Computed values

At the RPBE ΔSCF on r2SCAN+rVV10 geometries level, a surface Pt atom (bonded to 9 Pt, and to Cl of the adsorbate; level with the adsorbate-free surface's top heavy atom; one of 6 alike) beside reacted Cl2 (split into 2 × Cl (on Pt)) on bare (111)-oriented platinum surface (surface coverage 0.94 nm⁻²) (remark: other products may be lower) shows a Pt 4f7/2 binding energy (referenced to the Fermi level, calibrated to one measured line) of 70.93 eV and a binding energy offset of the platinum 4f7/2 photoemission peak from the substrate's own peak of -0.13 eV.